First-principles data

Crystal, System, Functional, Remark, ¹⁷O quadrupolar coupling constant C_Q [MHz]
"amorphous mixed oxide of indium, gallium and zinc in the atomic proportions 1:1:2", "O atom (bonded to 1 In, 1 Ga and 2 Zn; 3.07 Å from the defect) at an O vacancy holding two H (charge +2; as one H on metal and a hydroxyl; the missing O was bonded to 2 In and 2 Zn; nearest metals Zn at 1.9 Å, In at 2.2 Å, In at 2.5 Å, Zn at 2.6 Å and Ga at 3.3 Å)", LAK on r2SCAN geometries, such values missed their lab check; a learned potential made the glass, -1.88